Computed values

- FrGdO2 [P63/mmc]: DFT-r2SCAN bulk modulus K 81 GPa
- Y8As3PTe4 [R-3m]: r2SCAN+rVV10 bulk modulus K 76 GPa
- Ca2Ge [Pnma]: DFT-r2SCAN bulk modulus K 38 GPa
- ErMgAg [P-62m]: DFT-r2SCAN bulk modulus K 64 GPa
- CaNi4P3 [P4/mmm]: DFT-r2SCAN bulk modulus K 145 GPa
- K2LiInMo3O12 [P21]: DFT-r2SCAN bulk modulus K 39 GPa
- LiGa(NH2)4 [P21]: r2SCAN+rVV10 bulk modulus K 16 GPa
- Zr3TiAs4 [P3m1]: DFT-r2SCAN bulk modulus K 126 GPa
- ScZrRu2 [P4/mmm]: DFT-r2SCAN bulk modulus K 173 GPa
- Sc2TiNi3 [Immm]: DFT-r2SCAN bulk modulus K 123 GPa
- La2Rh5As2 [P4/mmm]: DFT-r2SCAN bulk modulus K 123 GPa
- HgBeSe2 [P-4m2]: DFT-r2SCAN bulk modulus K 63 GPa
- BaNiIn3 [I4mm]: DFT-r2SCAN bulk modulus K 54 GPa
- Fe4Co [Fmmm]: DFT-r2SCAN bulk modulus K 188 GPa
- Sr2RhPd3Ga4 [P-4m2]: DFT-r2SCAN bulk modulus K 92 GPa
- La4Ir2Au [R-3m]: r2SCAN+rVV10 bulk modulus K 38 GPa
- Pd4AgAu [Cmmm]: DFT-r2SCAN bulk modulus K 163 GPa
- ZrAgInSn [Pmmm]: DFT-r2SCAN bulk modulus K 95 GPa
- AgRhSe4 [P2/m]: DFT-r2SCAN bulk modulus K 48 GPa
- La3FeSiS7 [P63]: DFT-r2SCAN bulk modulus K 66 GPa
- Sc2AgZn [Cmcm]: DFT-r2SCAN bulk modulus K 85 GPa
- Ti2CoAl3 [P63/mmc]: DFT-r2SCAN bulk modulus K 135 GPa
- Sc4AgZn3 [P4/mmm]: DFT-r2SCAN bulk modulus K 84 GPa
- LaYAuZn [P4mm]: DFT-r2SCAN bulk modulus K 68 GPa